First-principles data

crystal; case; method; remark; result
amorphous In-Ga-Zn-O (In:Ga:Zn = 1:2:1); O atom (of those within 4 Å) whose 1s level changes most at an O vacancy (charge +2); r²SCAN; "such values missed their lab check; a learned potential made the glass; some sites aren't minima in HSE06; some sites include a lasting rearrangement of the glass"; "average of abs(C_Q) for oxygen-17 over the 3 sites where it is bound to 3 Ga 5.76 MHz; site-averaged magnitude of C_Q for ¹⁷O coordinated to 2 In and 1 Ga (3 sites) 5.07 MHz; site-averaged magnitude of C_Q for ¹⁷O coordinated to 1 In and 2 Ga (3 sites) 5.12 MHz; mean abs(C_Q) of ¹⁷O over 4 sites coordinated by 1 In, 2 Ga and 1 Zn 3.43 MHz"
amorphous In-Ga-Zn oxide (In:Ga:Zn = 3:2:1); O atom (of those within 4 Å) whose 1s level changes most at an O vacancy holding one H (charge +1); LAK on r2SCAN geometries; "such values missed their lab check; a learned potential made the glass; some sites include a lasting rearrangement of the glass"; "mean absolute ¹⁷O NQCC (C_Q) of 25 oxygen sites 3.30 MHz; minimum magnitude of the ¹⁷O quadrupolar coupling constant C_Q over 25 sites 0.92 MHz; highest absolute value of C_Q(¹⁷O) across 25 sites 5.41 MHz; SD (1σ) of abs(C_Q) for ¹⁷O over 25 sites 1.30 MHz; average of abs(C_Q) for oxygen-17 over the 3 sites where it is bound to 3 Ga 4.93 MHz; site-averaged magnitude of C_Q for ¹⁷O coordinated to 2 In and 2 Ga (4 sites) 2.73 MHz"
amorphous In-Ga-Zn-O (In:Ga:Zn = 1:1:4); "hydroxyl's O at interstitial H (charge -1; with two electrons trapped on metals)"; LAK on r2SCAN geometries; "such values missed their lab check; a learned potential made the glass; most sites may ionize in a larger cell; some sites aren't minima in HSE06; some sites include a lasting rearrangement of the glass; most sites are probably less stable than at charge +1"; "mean absolute ¹⁷O NQCC (C_Q) of 26 oxygen sites 5.54 MHz; minimum magnitude of the ¹⁷O quadrupolar coupling constant C_Q over 26 sites 2.90 MHz; highest absolute value of C_Q(¹⁷O) across 26 sites 8.04 MHz; SD (1σ) of abs(C_Q) for ¹⁷O over 26 sites 1.25 MHz; site-averaged magnitude of C_Q for ¹⁷O coordinated to 1 Ga and 2 Zn (5 sites) 5.39 MHz; site-averaged magnitude of C_Q for ¹⁷O coordinated to 1 In and 1 Zn (3 sites) 6.23 MHz"
amorphous InGaZnO4 (cooled at 270 K/ps); hydroxyl's O at interstitial H (charge +1); HSE06 on r2SCAN geometries; "such values missed their lab check; a learned potential made the glass; some sites include a lasting rearrangement of the glass"; "mean absolute ¹⁷O NQCC (C_Q) of 36 oxygen sites 5.61 MHz; minimum magnitude of the ¹⁷O quadrupolar coupling constant C_Q over 36 sites 2.80 MHz; highest absolute value of C_Q(¹⁷O) across 36 sites 7.21 MHz; SD (1σ) of abs(C_Q) for ¹⁷O over 36 sites 0.95 MHz; site-averaged magnitude of C_Q for ¹⁷O coordinated to 2 In and 1 Zn (7 sites) 5.44 MHz"
amorphous InZnO_x (In/Zn = 1/1); "O atom (of those within 4 Å) whose 1s level changes most at an O vacancy holding one H (charge -1; with two electrons trapped on metals)"; HSE06 on r2SCAN geometries; "such values missed their lab check; a learned potential made the glass; most sites may ionize in a larger cell; some sites aren't minima in HSE06; most sites are probably less stable than at charge +1"; site-averaged magnitude of C_Q for ¹⁷O coordinated to 1 In and 3 Zn (4 sites) 2.97 MHz
amorphous InZnO_x (In/Zn = 1/3); O atom (of those within 4 Å) whose 1s level changes most at interstitial H (charge -1); r²SCAN; "such values missed their lab check; a learned potential made the glass; some sites may ionize in a larger cell; some sites aren't minima in HSE06; some sites include a lasting rearrangement of the glass; most sites probably have a lower form"; average of abs(C_Q) for oxygen-17 over the 5 sites where it is bound to 4 Zn 2.85 MHz
amorphous InGaO_x (In/Ga = 1/2); "hydroxyl's O at interstitial H (charge -1; with two electrons trapped on metals)"; LAK on r2SCAN geometries; "such values missed their lab check; a learned potential made the glass; some sites may ionize in a larger cell; some sites aren't minima in HSE06; most sites include a lasting rearrangement of the glass; most sites are probably less stable than at charge +1"; "site-averaged magnitude of C_Q for ¹⁷O coordinated to 2 In and 1 Ga (4 sites) 5.22 MHz; site-averaged magnitude of C_Q for ¹⁷O coordinated to 1 In and 1 Ga (11 sites) 6.29 MHz; site-averaged magnitude of C_Q for ¹⁷O coordinated to 1 In and 2 Ga (7 sites) 4.74 MHz"
amorphous GaZnO_x (Ga/Zn = 1/1); O atom (of those within 4 Å) whose 1s level changes most at an O vacancy (charge +2); r²SCAN; "such values missed their lab check; a learned potential made the glass; most sites include a lasting rearrangement of the glass"; "average of abs(C_Q) for oxygen-17 over the 5 sites where it is bound to 3 Ga 5.75 MHz; site-averaged magnitude of C_Q for ¹⁷O coordinated to 3 Ga and 1 Zn (5 sites) 2.86 MHz; site-averaged magnitude of C_Q for ¹⁷O coordinated to 1 Ga and 2 Zn (7 sites) 4.75 MHz"
amorphous In-Ga-Zn-O (In:Ga:Zn = 2:1:2); O atom (of those within 4 Å) whose 1s level changes most at an O vacancy holding one H (charge +1); LAK on r2SCAN geometries; "such values missed their lab check; a learned potential made the glass; some sites include a lasting rearrangement of the glass"; "mean absolute ¹⁷O NQCC (C_Q) of 21 oxygen sites 3.21 MHz; minimum magnitude of the ¹⁷O quadrupolar coupling constant C_Q over 21 sites 1.47 MHz; highest absolute value of C_Q(¹⁷O) across 21 sites 5.45 MHz; SD (1σ) of abs(C_Q) for ¹⁷O over 21 sites 1.13 MHz"